PBEsol+D3(BJ) run on rhombohedral Bi2CuK4Cs (R-3m) finished: ΔE_mix vs. R-3m Cs5CuBi2 and R-3m K5CuBi2 = -9.348 meV/atom
BEEF-vdW run on rhombohedral Bi2CuKCs4 (R-3m) finished: ΔE_mix vs. R-3m Cs5CuBi2 and R-3m K5CuBi2 = 26.84 meV/atom